Simulation summary

According to r²SCAN, Sr2Sn3O8 [P63mc] has a bulk modulus B0 of 107 GPa. At the r²SCAN level, Y4Zn3Al [Pmmm] shows a bulk modulus B0 of 66 GPa. According to r²SCAN, SnLi₄ [R3̄m] has a bulk modulus B0 of 26 GPa. According to r2SCAN+rVV10, ZnSnSbAs [Cc] has a bulk modulus B0 of 57 GPa. According to r²SCAN, Hf₂Mg [I4/mmm] has a bulk modulus B0 of 72 GPa. At the r2SCAN+U level, NiHfBr6 [R3] shows a bulk modulus B0 of 12 GPa. According to r²SCAN, Nb₂S [C2/m] has a bulk modulus B0 of 139 GPa. According to r2SCAN+rVV10, Ag₂BaKTe₄ [I4mm] has a bulk modulus B0 of 33 GPa.